Computed values

GaIr₂Ti (space group Fm3̄m, no. 225) by DFT (r2SCAN) -> lowest optical phonon frequency at Γ (imaginary shown as negative) -51.53 1/cm
Ba3Bi2O8 (space group R-3m) by MACE-MPA-0 (machine-learned potential) -> lowest optical phonon frequency at Γ (imaginary shown as negative) -84.71 1/cm
AlGa₅PAs₅ (space group P3m1, no. 156) by DFT (PBEsol) -> lowest optical phonon frequency at Γ (imaginary shown as negative) 37.65 1/cm, direction-averaged lattice contribution to the thermal conductivity at room temperature 27.99 W/m-K, phonon thermal conductivity κph in the plane normal to c at room temperature 31.36 W/m-K, average lattice thermal conductivity of the isotopically pure crystal at room temperature 28.42 W/m-K
In₂Cd₂Zn₃S₈ (space group F222, no. 22), -2.4% (001) biaxial strain by HSEsol -> lowest optical phonon frequency at Γ (imaginary shown as negative) 40.64 1/cm
Sn₂Ge₅C (space group Cmm2, no. 35), +0.8% (100) biaxial strain by PET-OMat-S (machine-learned potential) -> lowest optical phonon frequency at Γ (imaginary shown as negative) 33.79 1/cm
LiInCaS₃ (space group C2/m, no. 12) by DFT (PBEsol) -> lowest optical phonon frequency at Γ (imaginary shown as negative) 72.28 1/cm, ε∞ (isotropic average) 6.882, zero-frequency electronic refractive index (directional average) 2.623
cubic perovskite FeBaO₃, +2.4% (111) biaxial strain by DFT (r2SCAN) -> lowest optical phonon frequency at Γ (imaginary shown as negative) -160.4 1/cm
MgSrO₂ (space group P4/nmm, no. 129) by AM05 -> lowest optical phonon frequency at Γ (imaginary shown as negative) 68.82 1/cm, ε∞ (isotropic average) 3.635, zero-frequency electronic refractive index (directional average) 1.907, double refraction (ne − no) 0.072
AgRbSeTe₂ (space group C2/c, no. 15) by DFT (r2SCAN) -> lowest optical phonon frequency at Γ (imaginary shown as negative) 24.64 1/cm
CuPd2In (space group Fm-3m), on the lattice of HfPd2In by DFT (PBEsol) -> lowest optical phonon frequency at Γ (imaginary shown as negative) 73.64 1/cm
InAl2As2Bi (space group P3m1) by DFT (r2SCAN) -> lowest optical phonon frequency at Γ (imaginary shown as negative) 36.53 1/cm
Na₆K₃As₂P (space group Immm, no. 71), (010) biaxial strain, ε∥ = +3%, ε⊥ = 0 by DFT (r2SCAN) -> lowest optical phonon frequency at Γ (imaginary shown as negative) 38.37 1/cm